Calculated properties

| crystal | system | theory | remark | electronic density of states D(EF) in cation layer 1 [per eV per cation] | electronic density of states D(EF) in cation layer 2 [per eV per cation] | electronic density of states D(EF) in cation layer 3 [per eV per cation] | electronic density of states D(EF) in cation layer 4 [per eV per cation] | electronic density of states D(EF) in cation layer 5 [per eV per cation] | electronic density of states D(EF) in cation layer 6 [per eV per cation] |
|---|---|---|---|---|---|---|---|---|---|
| wurtzite Al₀.₆₇Sc₀.₃₃N(0001) film sandwiched between Ti-terminated TiN(111) electrodes under short-circuit conditions | 8 cation planes thick, ordered alloy with zigzag chains of the rarer cation, rock-salt TiN strained to fit the film, single domain, with Al in place of the metal of the electrode's first plane at its top interface, polarized toward the top interface, planes counted from the interface that the polarization points away from | r²SCAN+rVV10 | not checked against measurements; the electrode is strained by up to 5.6% | 0.091 | 0.012 | 0.0016 | 0.00017 | 0.00011 | 0.00035 |
| ferroelectric o-phase (Pca21) Hf₀.₅Zr₀.₅O₂ (001) layer between two grounded W (110) contacts | 8 cation planes thick, ordered alloy, bcc W strained to fit the film, abrupt single-domain model, polarization counted from cubic fluorite, with Sr in place of all the outermost cations and 1 O removed for each outermost cation at its top interface, polarized toward the top interface, planes counted from the interface that the polarization points away from | r²SCAN+rVV10 | not checked against measurements; the film became distorted at an interface | 0.090 | 0.0045 | 0.00021 | 1.7e-05 | 3e-05 | 0.00022 |
| a shorted capacitor of polar (Pca21) ZrO2 (111) between Ru(0001) electrodes | 6 cation planes thick, hcp Ru strained to fit the film, abrupt single-domain model, polarization counted from cubic fluorite, polarized from bottom to top, with one O vacancy just under cation plane 3 from the bottom (by its place in the cubic fluorite), on a site that is threefold in the bulk, one per 46 Å², neutral cell, planes counted from the interface that the polarization points away from | r²SCAN+rVV10 | not checked against measurements | 0.094 | 0.0084 | 0.0011 | 0.00052 | 0.0066 | 0.12 |
| Pca2_1 Hf₀.₅Zr₀.₅O₂(001) ferroelectric capacitor with RuAl(110) top and bottom electrodes in short circuit | 8 cation planes thick, ordered alloy, CsCl-type RuAl strained to fit the film, abrupt single-domain model, polarization counted from cubic fluorite, with 1/2 O removed and 1/2 N added for each outermost cation at its top interface, polarized toward the top interface, planes counted from the interface that the polarization points away from | r²SCAN+rVV10 | not checked against measurements | 0.067 | 0.0036 | 0.00029 | 2e-05 | 3.3e-05 | 0.00044 |